Computed values

formula	symmetry	system	method	result
Ge2CO2	I-4m2	-2.4% biaxial strain in the (001) plane	DFT (LDA)	energy relative to the unstrained cell 13.34 meV/atom; mean in-plane stress, positive in tension -7.974 GPa
S5Se3Sn4	Cm, #8	-1.6% (001) biaxial strain	DFT-PBEsol	energy relative to the unstrained cell 4.041 meV/atom; mean in-plane stress, positive in tension -1.659 GPa
zinc blende aluminium phosphide	-	+1.6% (110) biaxial strain	GFN1-xTB (tight binding)	energy relative to the unstrained cell 4.570 meV/atom; mean in-plane stress, positive in tension 2.110 GPa
rhombohedral LaAlO3	R-3c	+3% biaxial strain in the (11-20) plane	CHGNet 0.3.0+D3(BJ) (machine-learned potential)	energy relative to the unstrained cell 19.40 meV/atom; mean in-plane stress, positive in tension 9.195 GPa
monoclinic rubidium tantalate	C2/m, #12	[010] axis strained uniaxially by +2.4%	DFT-PBEsol	energy relative to the unstrained cell 3.611 meV/atom; uniaxial stress, positive in tension 3.020 GPa
cubic barium titanium oxide	Pm-3m, #221	ε_biax = +2% in the (001) plane, all other strains zero	DFT-PBE	energy relative to the unstrained cell 11.11 meV/atom; mean in-plane stress, positive in tension 6.753 GPa
Ga3Al3NP5	Cm	+3% uniaxial strain along [010]	GFN1-xTB (tight binding)	energy relative to the unstrained cell 5.500 meV/atom; uniaxial stress, positive in tension 2.840 GPa
Li2NbO6Ta	C2, #5	-1% (100) biaxial strain	DFT-PBEsol	energy relative to the unstrained cell 1.383 meV/atom; mean in-plane stress, positive in tension -1.413 GPa